Simulation summary

When the (11-20) surface of ZnInPS in R3m (16.0 Å film) is calculated with r2SCAN+D3(BJ), the surface energy per unit area is 0.69 J/m^2.
When monoclinic PtNi2Cu3 in Cm is calculated with HSE06 (remark: doubtful: a missing or small moment may come from starting with too little spin, or none), the mean density of states in a window of roughly ±0.2 eV centred on EF is 0.441 states/eV per atom.
When monoclinic Ba5Mg in C2/m is calculated with PBEsol, the atomic volume is 51.4 Å³ per atom.
When In substituting for Ge (4-fold site) in Sr2MgAu4Ge3 in C222 (1 in 9) is calculated with HSE06 (remark: doubtful: it includes the strain energy of another functional's geometry), the substitution energy E_sub is -0.19 eV.
We ran rev-vdW-DF2 on a neutral V(As) center (site 2 of 3) in tetragonal Sr2Cu3NiAs4 in P-4m2 (30-atom cell) and found that its mean density of states in a window of roughly ±0.4 eV centred on EF is 0.482 states/eV per atom.
We ran LDA on a 2D sheet of InGaCl6 and found that its EA is 4.12 eV.
We ran r2SCAN on rhombohedral In2Al3P4Sb(11-20) in R3m (6.1 Å film) and found that its valence band maximum below the vacuum level is 5.29 eV.
We ran PET-OMat-S (machine-learned potential) on triclinic LiAg3Cd2Ge2Se6Te2 in P1 and found that its formation energy is -0.38 eV per atom.
We ran LDA on ZnIn2Se2S2 in Cmm2 and found that its formation energy is -0.64 eV per atom.
When InGaNb2O8 in P2 is calculated with r2SCAN, the elastic-constant Debye temperature TD is 506.4 K.
We ran HSE06 on a P(S) center in rhombohedral Cd4HgSTe4 in R3m (1 in 4) and found that its substitution energy E_sub is 2.22 eV.
We ran HSE06 on a Sr(Ca) center in orthorhombic Ca2SnO4 in Pbam (1 in 8) (remark: doubtful: it includes the strain energy of another functional's geometry) and found that its substitution energy E_sub is 0.58 eV.
When a neutral v(V) center in tetragonal VCuZn6 in P4/mmm (32-atom cell, from the pure elements) is calculated with HSE06 (remark: doubtful: it includes the strain energy of another functional's geometry), the formation energy is -0.76 eV.
We ran r2SCAN on a neutral H interstitial in LiAs in P21/c (32-atom cell, Li-rich) and found that its formation energy is 1.23 eV.
We ran HSE06 on a neutral V(O) center in tetragonal MgZnO2 in I-42d (under +0.75% of biaxial strain in the (001) plane, 32-atom cell, from the pure elements) (remark: doubtful: it includes the strain energy of another functional's geometry) and found that its formation energy is 5.03 eV.
We ran LDA on a Se(O) center (next to 1 Nb and 2 Ru) in tetragonal RuNbO4 in P-42_1m (1 in 16) and found that its mean density of states in a window of roughly ±0.4 eV centred on EF is 0.368 states/eV per atom.
When Pt substituting for Ir (next to 6 Ir, 4 Mg and 4 Zr) in MgZr2Ir3 in P4/mmm (1 in 12) is calculated with optB88-vdW (remark: doubtful: it includes the strain energy of another functional's geometry), the substitution energy E_sub is -0.28 eV.
We ran HSE06 on tetragonal CoPtNi2(100) in I4/mmm (3.6 Å film) and found that its theoretical band-gap energy is 0.00 eV.
We ran PBEsol+D3 on a neutral V(P) center (site 3 of 4) in orthorhombic Al4P3As in Amm2 (32-atom cell) and found that its theoretical highest occupied to lowest unoccupied eigenvalue gap is 0.000 eV.
When an Al(Ge) center (next to 3 S and 3 Te) in trigonal SnGe2STe2 in P3m1 (1 in 8) is calculated with r2SCAN, the lattice parameter a is 4.196 Å, the unit-cell edge length c is 10.57 Å, the mean distance between the dopant and its 6 nearest neighbours is 2.736 Å and the change in average atomic volume is -1.781 %.
We ran r2SCAN+SOC on rhombohedral Pd6Ga8Al in R-3 and found that its mean density of states in a window of roughly ±0.4 eV centred on EF is 0.246 states/eV per atom.
When the (110) surface of MgPtCuIn in F-43m (6.7 Å film) is calculated with PBEsol, the theoretical band-gap energy is 0.00 eV.
When a Zn(Ag) center in tetragonal HfZrAg in P4/nmm (1 in 8) is calculated with BEEF-vdW, the mean density of states in a window of roughly ±0.4 eV centred on EF is 0.932 states/eV per atom.
We ran HSE06 on orthorhombic RbIO2F2(100) in Pca2_1 (8.4 Å film) and found that its theoretical band-gap energy is 5.68 eV.
When Ga3AlPN2As in Pm is calculated with HSE06, the theoretical band-gap energy is 0.61 eV.
We ran r2SCAN on orthorhombic GaAlN2(010) in Pna2_1 (12.6 Å film) and found that its valence band maximum below the vacuum level is 6.07 eV.
When a neutral C(i) center in monoclinic Ag2In6Sn in Cm (27-atom cell, from the pure elements) is calculated with LDA (remark: doubtful: it includes the strain energy of another functional's geometry), the formation energy is 2.82 eV.
When Nb4TaIr11 in Amm2 (close pair) is calculated with PET-OMat-S (machine-learned potential), the pair binding energy (negative = bound) is 0.241 eV.
When the (110) surface of CrAs2 in C2/m (8.8 Å film) is calculated with PBEsol (remark: doubtful), the mean density of states in a window of roughly ±0.2 eV centred on EF is 0.892 states/eV per atom.
We ran vdW-DF3-opt1 on tetragonal NbIr2Cu(100) in I4/mmm (5.9 Å film) and found that its theoretical band-gap energy is 0.00 eV.
When tetragonal VWPd in P4/nmm is calculated with PET-OMat-S (machine-learned potential), the atomic volume is 15.0 Å³ per atom.
We ran LDA on As substituting for Co (12-fold site) in Co2Al5 in P63/mmc (1 in 8) and found that its mean density of states in a window of roughly ±0.4 eV centred on EF is 0.315 states/eV per atom.